Calculated properties

Crystal  Case  Functional  Remark  Log10 of the rate of crossing the barrier in s⁻¹ (from the gas at 1 Torr, per free site, 25 °C)  Log10 of the rate of crossing the barrier in s⁻¹ (from the gas at 1 Torr, per free site, 250 °C)  Log10 of the rate of crossing the barrier in s⁻¹ (from the gas at 1 Torr, per free site, 600 °C)  Log10 of the rate constant of crossing the barrier in s⁻¹ (from the adsorbed state, 25 °C)  Log10 of the rate constant of crossing the barrier in s⁻¹ (from the adsorbed state, 250 °C)
Si(111), with one H on each top Si atom  etch step (*Si)SiF3 + HCl(g) → *SiH + SiClF3(g) (HCl breaking the last Si-Si back bond; once the site has reacted with 2 HF), 1.15 nm² cell  transition-state theory on ωB97M-V//r2SCAN+rVV10 with a CCSD(T) cluster correction  r2SCAN+rVV10 missed its lab check on barriers; a higher saddle may lie on the way; other bonds change too  -28.0  -14.6  -7.3  -21.7  -7.2